First-principles data

We ran PBE+rVV10L on hexagonal SnC [P63mc, #186] (at 12 gigapascals) and found that its calculated minimum direct band gap is 1.277 eV.